DFT results

CsNpZrTe5 (Pmma) was studied in r2SCAN+rVV10, where its max. atomic-sphere spin moment ms equals 3.65 μ_B. Within r2SCAN+U+rVV10, CsKCoBr₄ (#11) is found to have a max. atomic-sphere spin moment ms of 2.58 μ_B. Within r2SCAN+rVV10, CsCeCdSe₃ (#63) is found to have a max. atomic-sphere spin moment ms of 1.02 μ_B and an energy of the lowest competing magnetic order relative to the lowest altermagnetic order of -0.5 meV per magnetic atom. YVSn (#129) was studied in DFT (r2SCAN), where its max. atomic-sphere spin moment ms equals 2.20 μ_B. Ba2MnTe3 (Cmcm) was studied in r2SCAN+rVV10, where its max. atomic-sphere spin moment ms equals 4.31 μ_B. Within r2SCAN+rVV10, K₂MnHf₂Te₆ (#12) is found to have a max. atomic-sphere spin moment ms of 4.45 μ_B. Within DFT (r2SCAN), UNiGe (#62) is found to have a max. atomic-sphere spin moment ms of 2.14 μ_B and an energy of the lowest competing magnetic order relative to the lowest altermagnetic order of -24 meV per magnetic atom. Within r2SCAN+U, K4Cu4OCl10 (C2/c) is found to have a max. atomic-sphere spin moment ms of 0.63 μ_B and an energy of the lowest competing magnetic order relative to the lowest altermagnetic order of -0.1 meV per magnetic atom. Within r2SCAN+U, AcMn₃Ga₄O₁₂ (#204) is found to have a max. atomic-sphere spin moment ms of 3.38 μ_B. Within DFT (r2SCAN), CoInZrSe₃ (#63) is found to have a max. atomic-sphere spin moment ms of 1.81 μ_B. Within DFT (r2SCAN), Ti2Cu3 (P4/nmm) is found to have a max. atomic-sphere spin moment ms of 0.41 μ_B. Zr₂TiFe₄As₄ (#6) was studied in DFT (r2SCAN), where its max. atomic-sphere spin moment ms equals 2.62 μ_B. Within r2SCAN+U, manganese(III) fluoride (MnF₃) (#136) is found to have a max. atomic-sphere spin moment ms of 3.30 μ_B and an energy of the lowest competing magnetic order relative to the lowest altermagnetic order of -53 meV per magnetic atom. As measured, MnF3 (monoclinic, C2/c) has an ordered moment of 4 μB (for Mn, 4.2 K). Ba₂AgTeO₆ (#87) was studied in DFT (r2SCAN), where its max. atomic-sphere spin moment ms equals 0.41 μ_B. Within r2SCAN+U+rVV10, MnAmI₆ (#12) is found to have a max. atomic-sphere spin moment ms of 5.90 μ_B. Within DFT (r2SCAN), V3S4 (C2/m) is found to have a max. atomic-sphere spin moment ms of 1.84 μ_B. Within r2SCAN+U+rVV10, TlCaMnCl₆ (#147) is found to have a max. atomic-sphere spin moment ms of 4.37 μ_B. Within DFT (r2SCAN), TlCuMnSe₂ (#119) is found to have a max. atomic-sphere spin moment ms of 4.06 μ_B. Within DFT (r2SCAN), KCoHfS₃ (#11) is found to have a max. atomic-sphere spin moment ms of 1.71 μ_B. Within DFT (r2SCAN), Ti₆CoZn₅ (#71) is found to have a max. atomic-sphere spin moment ms of 1.63 μ_B. Within r2SCAN+U, Cu₂PdF₈ (#14) is found to have a max. atomic-sphere spin moment ms of 0.78 μ_B, a splitting between spin-up and spin-down bands averaged over the top 1 eV of filled states of 0.012 eV and a splitting between spin-up and spin-down bands averaged over the bottom 1 eV of empty states of 0.003 eV. Within DFT (r2SCAN), MgRuF₆ (#163) is found to have a max. atomic-sphere spin moment ms of 1.18 μ_B, a splitting between spin-up and spin-down bands averaged over the top 1 eV of filled states of 0.046 eV and a splitting between spin-up and spin-down bands averaged over the bottom 1 eV of empty states of 0.024 eV. LiUBrF₄ (#12) was studied in r2SCAN+U, where its max. atomic-sphere spin moment ms equals 1.63 μ_B. Mn₃ZnN (#11) was studied in DFT (r2SCAN), where its max. atomic-sphere spin moment ms equals 3.31 μ_B and its energy of the lowest competing magnetic order relative to the lowest altermagnetic order equals -50 meV per magnetic atom. In experiments on Mn3ZnN (cubic, Pm-3m), the ordered moment is 1 μB (for Mn, 4.2 K, Mn II site).